When a (010)-oriented surface of ordered Ge0.5Si0.5O2 (P2_1/c, monoclinic) (8.7 Å thick) is calculated with HSE06@PBE, the calculated electronic band gap is 4.60 eV.
We ran MACE-MPA-0 (machine-learned potential) on a sheet of MoSeTe and found that its E_f is -0.49 eV atom⁻¹.
We ran rev-vdW-DF2 on an isolated sheet of ordered Hf0.75Ti0.25S2 (P2/m, monoclinic) (1-layer slab) and found that its valence band maximum below the vacuum level is 6.35 eV.
When ZrSiC2 (P6_3mc, hexagonal) is calculated with HSE06@PBE, the calculated electronic band gap is 1.60 eV.
When Li3AgBe4P4 (I4mm) is calculated with PBE, the average electron effective mass is 0.50 m0.
When a (11-20)-oriented surface of ordered In0.5Ga0.5N (P3m1, trigonal) (10.1 Å thick) is calculated with PBEsol, the conduction band minimum below the vacuum level is 4.70 eV.
When SnSi2O6 (C2, monoclinic) is calculated with HSE06@PBE, the calculated electronic band gap is 5.22 eV.
We ran PBE on a (11-20)-oriented surface of In2AlP3 (indium aluminum phosphide) (P3m1, trigonal) (8.1 Å thick) (remark: doubtful: it includes the strain energy of another functional's geometry) and found that its E_surf is 0.61 J/m².
We ran SevenNet-0 (machine-learned potential) on ordered Hg0.5Zn0.5S (P3m1, trigonal) and found that its average volume per atom is 23.5 Å³/atom.
When intermetallic HfMn2 (P6_3/mmc, hexagonal) is calculated with PBE, the calculated electronic band gap is 0.00 eV.
We ran PBE on a neutral Ga vacancy (V_{Ga}) (site 1 of 2) in ScGa2AlO6 (scandium gallium aluminum oxide) (R3, rhombohedral) (40 atoms per supercell) and found that its mean outward displacement of first-shell atoms from the defect site is 0.190 angstrom and its greatest distance moved by any host atom is 0.405 angstrom.
We ran RPBE on L12 HfRh3 and found that its density of electronic states g(E) within roughly 0.2 eV on either side of the Fermi level is 0.898 states/eV per atom and its mean Fermi velocity ⟨vF⟩ is 4.222 10⁵ m/s.